At the PBE0-D3(BJ)/SMD//B3LYP-D4 level, the wet-etch step in which aqueous OH⁻ breaks the Ge-H bond of SiGe (modeled as the cluster Ge(SiH3)F2-H) (3 additional explicit water molecules, 1 M etchant, associative mechanism) (remark: this method missed its lab check; the change with temperature is unreliable; rough, as its top isn't a saddle; ωB97M-V's barriers for Ge and SiGe are far above those from measured etch rates) shows a log10 of the Eyring rate per bond in s⁻¹ (80 °C, 1 mol/L of etchant) of -5.4. According to r²SCAN, a phosphorus–vacancy defect pair (P_Si–V_C) in zinc-blende carborundum (3C polytype, charge +2, C3v symmetry) has a mean distance from P to 3 C neighbours (for the defect's P) of 1.826 Å and a net spin moment of 1 μB. According to rev-vdW-DF2, SiF2CH3(a) → SiFCH3(a) + F(a) on the Ir(111) facet (remark: this method missed its lab check) has an activation barrier from the adsorbed reactant of 1.38 eV. According to transition-state theory with Eckart tunneling on CCSD(T)//ωB97X-D3(BJ), gas-phase silyl group transfer between GeCl4 and SiHCl3 producing GeCl3SiCl3 and HCl (remark: not checked against measurements; its basis overbinds saddles with such heavy atoms, so the barrier is probably too low) has a log10 of the rate constant in cm³ molecule⁻¹ s⁻¹ (100 °C, high-pressure limit) of -52.7, a log10 of the rate constant in cm³ molecule⁻¹ s⁻¹ (200 °C, high-pressure limit) of -44.7, a log10 of the rate constant in cm³ molecule⁻¹ s⁻¹ (300 °C, high-pressure limit) of -39.4 and a log10 of the rate constant in cm³ molecule⁻¹ s⁻¹ (400 °C, high-pressure limit) of -35.6. According to optB88-vdW//rev-vdW-DF2, CH_ad → C_ad + H_ad on the (10-15) surface of Ru (remark: not checked against measurements) has a reaction energy (each species adsorbed separately) of 0.03 eV. According to r²SCAN, an In atom (bonded to 6 O; 3.72 Å from the defect) at an O vacancy holding two H (charge 0; as two H on metals; the missing O was bonded to 3 In and 1 Ga; nearest metals Ga at 1.9 Å, In at 2.2 Å, In at 2.3 Å, In at 2.5 Å and In at 3.4 Å) in In-Ga-O in the amorphous phase (In:Ga at. ratio 2:1) (remark: not checked against measurements; a learned potential made the glass; with the core hole its sign may differ) has an initial-state In 1s binding-energy shift (relative to its element's mean in the defect-free film) of -0.03 eV and an initial-state In 1s binding-energy shift (relative to the same atom without the defect) of 0.00 eV. According to ωB97M-V//ωB97X-D3(BJ), the gas-phase dissociation GeMe2(SiH3)⁺ → GeMe2 + SiH3⁺ (remark: not checked against measurements; a structure keeps a stray imaginary mode) has a dissociation energy at 0 K of 3.40 eV. At the ωB97M-V/SMD//B3LYP-D4 level, the first intermediate in the aqueous cleavage of the Hf-O bond of Hf(OH)3-OZr(OH)3 (a cluster model of doped or mixed HfO2) by H3PO4 (3 further explicit waters, etchant at 1 mol/L, a path on which the metal first binds the new group; at this point: with the bond whole and a new group other than water on the metal) shows a Hf-O Wiberg bond order (bond to the leaving group) of 0.76, an intrinsic atomic orbital charge on the central Hf of 1.69 e and an intrinsic atomic orbital charge on the leaving O of -0.81 e. According to ωB97M-V/SMD//B3LYP-D4, the second transition state in the aqueous cleavage of the Si-N bond of Si(OSiH3)2(OH)-NHSiH3 (a cluster model of silicon oxynitride) by water (helped by H3PO4) (3 further explicit waters, etchant at 1 mol/L, associative path; at this point: H transfer) has a Si-N Wiberg bond order (bond to the leaving group) of 0.43, an intrinsic atomic orbital charge on the central Si of 1.85 e and an intrinsic atomic orbital charge on the leaving N of -0.93 e. According to LDA on r2SCAN+rVV10 geometries, an associated pair of Mg-on-Al and Hf-on-Al defects in wurtzite AlN, located at the 180° domain wall with wall plane (21-30) (IDB*-type boundary kinked every 2½ cells, advancing by displacement of its kinks, defect in the 0 charge state occupying (0.333, 0.667, 0) and (-0.667, -0.333, 0) of the non-polar parent structure's cell, 82 Å² of wall per defect) (remark: not checked against measurements) has a binding energy to the wall (positive if they attract) of 0.065 eV and a size of its energy difference between the two domains of 0.000 eV. At the HISS level, scandium replacing hafnium in baddeleyite-type hafnium(IV) oxide (M_tot = 1 μ_B at q = 0, M_tot = 0 μ_B at q = -1) (remark: the same atoms are lower as another defect) shows a mass-weighted displacement ΔQ between the charge states (0/-1) of 3.19 amu^½ Å and a largest displacement of an atom between the charge states (0/-1) of 0.17 Å. According to HSE, an oxygen–zinc divacancy (V_O–V_Zn) in zinc monoxide (charge +1, spin 1/2, about C1 symmetry, nucleus: Zn with 4 O at 1.93 to 2.00 Å, 2.0 Å from the atom with the most spin, the higher in isotropic coupling's size of 2 such) (remark: the isotropic part lacks core polarization) has a principal ⁶⁷Zn hyperfine value (smallest in size) of -14.0 MHz, a principal ⁶⁷Zn hyperfine value (middle in size) of -20.7 MHz and a principal ⁶⁷Zn hyperfine value (largest in size) of -21.5 MHz. At the transition-state theory on rev-vdW-DF2//r2SCAN+rVV10 level, the reaction MoO2Cl2 → MoO2Cl* + Cl* at a full inhibitor layer of (diethylamino)trimethylsilane (bound by SiMe3(NEt2) → C4H10N* + SiC3H9*; 1.3 per nm²) on bare Mo(110) (1.54 nm² cell, gas at 10 Pa) (remark: not checked against measurements; a lower path may exist; from a constrained structure, not a true saddle; the inhibitors move aside, over an unknown barrier; the top may be a constrained point on the way into the layer; with estimated vibrations) shows a Arrhenius activation energy of the reaction from the adsorbed state (400 °C) of 0.75 eV, a log10 of the rate constant of the reaction from the adsorbed state in s⁻¹ (400 °C) of 8.3, a log10 of the reverse rate constant in s⁻¹ (400 °C) of -13.5 and a log10 of the reaction probability per collision (400 °C) of -3.3. At the GGA-PBEsol level, HfO2 (polar orthorhombic Pca2₁) doped with La on 6.25% of the cation sublattice and charge-balanced by vacancies on 1.56% of O sites ((111) film, -1% biaxial strain, Hf30La2O63 SQS cell, single domain, axis 1 = long axis, axis 3 ∥ P (fluorite reference)) (remark: not checked against measurements) shows an elastic constant C11 of 375 GPa, an elastic constant C22 of 366 GPa, an elastic constant C33 of 369 GPa, an elastic constant C23 of 129 GPa, an elastic constant C13 of 123 GPa and an elastic constant C12 of 151 GPa. At the GGA-PBEsol level, tetragonal tantalum trialuminide (No. 139) (D022 structure, in tension along [001], other stresses relaxed) (remark: past the first instability in r2SCAN) shows a true tensile stress (at 17.5% tensile strain) of 29.4 GPa, a true tensile stress (at 20% tensile strain) of 30.7 GPa, a true tensile stress (at 22.5% tensile strain) of 31.4 GPa, a true tensile stress (at 25% tensile strain) of 31.6 GPa, a true tensile stress (at 27.5% tensile strain) of 31.4 GPa and a true tensile stress (at 30% tensile strain) of 30.9 GPa. According to GGA-PBEsol, vacancy-compensated N-doped tetragonal HfO2 (P42/nmc), with N on 9.38% of anion sites and vacancies on 4.69% of O sites (no external stress, supercell composition Hf32O55N6) (remark: not checked against measurements; the tetragonal cell is distorted, and is tetragonal only on average; the atoms moved further after the cell was relaxed, which leaves some stress) has a shortest edge of the pseudocubic cell of 5.047 Å, a middle edge of the pseudocubic cell of 5.061 Å and a longest edge of the pseudocubic cell of 5.108 Å.